DFT results

compound	system	theory	remark	result
clean Si(001)-2×1	band of the rock of GeH2 bonded to Ge and Si (mixed with the rock of GeH2 bonded to Ge; motion of the slab's own bonds; one mode per cell) at the reacting site after the step Ge2H6(g) → Ge2H5* + H* (at neighbouring atoms of two dimers in one row (bare Si and bare Si)), 2.4 nm² cell	PBEsol	not checked against measurements; the product may have lower forms; less sure, as it couples to atoms that were held; rough, from few k-points	infrared intensity per cell, sum of the two in-plane polarizations 41 km/mol
α-cristobalite SiO2(101) surface with 4.9 single silanol groups per nm²	band of the torsion of NH2 bonded to Hf (mixed with the motion of the slab's own bonds; one mode per cell) at the reacting site after the step O-HfCl3* + NH3 → O-HfCl2(NH2)* + HCl (earlier: HfCl4 binds at O-H and loses Cl as HCl), 1.6 nm² cell	r2SCAN+rVV10	not checked against measurements; the product may have lower forms; less sure, as it couples to atoms that were held	IR intensity per cell from the dynamic dipole normal to the surface 0.9 km/mol